DFT results

[r2SCAN] wurtzite GaN (P63mc), B on Ga's site next to Be on Ga's site, charge 0, Cs symmetry, local vibrational mode: the 4th highest of 11 (remark: may lie within the host's longitudinal optical band): kinetic energy distribution (KED) fraction for the B atom in the defect = 0.38, squared amplitude of the normalised mass-weighted eigenvector on one N atom at a distance of 1.67 Å from the defect B = 0.12, squared amplitude of the normalised mass-weighted eigenvector on one N atom at a distance of 1.60 Å from the defect B = 0.09, squared amplitude of the normalised mass-weighted eigenvector on one N atom at a distance of 1.65 Å from the defect B = 0.05, kinetic energy distribution (KED) fraction for the Be atom in the defect = 0.05, squared amplitude of the normalised mass-weighted eigenvector on one N atom at a distance of 1.66 Å from the defect B = 0.04
[r2SCAN] 4H-carborundum, (Si(C)–N(i)) defect complex, 4H polytype, charge +1, C1 symmetry, local vibrational mode: the 5th highest of 5, in a phonon gap: fraction of the mode's kinetic energy on a Si atom 1.69 Å from the defect's N atom (larger fraction of 2 such atoms) = 0.19, kinetic energy distribution (KED) fraction for the Si atom in the defect = 0.18, kinetic energy fraction of the mode localized on the smaller contributor of the 2 Si neighbors at 1.69 Å from the defect N = 0.12, fraction of the mode's kinetic energy on a C atom 2.10 Å from the defect's Si atom = 0.07, fraction of the mode's kinetic energy on one Si atom 2.18 Å from the defect Si atom = 0.05, mode KE fraction on one nearby C = 0.04
[r2SCAN] zinc-blende InP (F-43m), Mg on In's site next to N on P's site, charge -1, C3v symmetry, local vibrational mode: the 3rd highest of 4, in a phonon gap: kinetic energy distribution (KED) fraction for the Mg atom in the defect = 0.42, squared amplitude of the normalized mass-weighted eigenvector on a P atom 2.60 Å from the defect Mg, largest of 3 such values = 0.09, 2nd highest kinetic energy distribution (KED) fraction among the 3 phosphorus atoms 2.60 Å from the defect's magnesium = 0.09, 3rd highest kinetic energy distribution (KED) fraction among the 3 phosphorus atoms 2.60 Å from the defect's magnesium = 0.06, kinetic energy distribution (KED) fraction for the N atom in the defect = 0.05, fractional contribution to the mode's kinetic energy from the largest contributor of 3 indium atoms 2.23 Å from the defect's nitrogen = 0.05
[r2SCAN] GaAs (gallium monoarsenide), (B(Ga)–O(As)) defect complex, charge +1, Cs symmetry, local vibrational mode: the highest of 4, mainly a stretch of O-B (remark: the structure may be metastable in r2SCAN): kinetic energy distribution (KED) fraction for the B atom in the defect = 0.61, kinetic energy distribution (KED) fraction for the O atom in the defect = 0.39, displacement angle θ relative to ⟨111⟩ (defect B) = 1 degrees
[r2SCAN] hexagonal lanthanum sesquioxide (P-3m1, no. 164), (O(i)–O(i)) defect complex, charge -2, at a 6-fold site of O, C1 symmetry, local vibrational mode: the 2nd highest of 6, mostly of atoms other than the defect's O and O: kinetic-energy fraction of the mode on an O neighbour 2.65 Å from the defect's O (largest among 4 such O atoms) = 0.32, share of the mode's kinetic energy on an O 2.65 Å from the defect's O, the 2nd highest in share of 4 such = 0.18, mode localization by kinetic energy fraction on the more strongly participating of 2 O neighbors 2.66 Å from the defect's O = 0.13, fraction of the mode's kinetic energy on the 3rd-highest of the 4 O atoms 2.65 Å from the defect's O = 0.07, fraction of the mode's kinetic energy on an O atom 2.66 Å from the defect O (smaller fraction of 2 such atoms) = 0.04, kinetic energy distribution (KED) fraction of the mode for the defect O nearest La = 0.02
[r2SCAN] HfZrO4 (hafnium zirconate) (Pc, no. 7), (N(O)–Si(Hf)) defect complex, polar orthorhombic phase, Hf and Zr in alternate (001) planes, charge +2, at a 4-fold site of O, C1 symmetry, local vibrational mode: the 3rd highest of 4, mainly a stretch of O-Si: squared amplitude of the normalised mass-weighted eigenvector on one O atom at a distance of 1.65 Å from the defect Si = 0.47, kinetic energy distribution (KED) fraction for the Si atom in the defect = 0.34, squared amplitude of the normalised mass-weighted eigenvector on one O atom at a distance of 1.66 Å from the defect Si = 0.09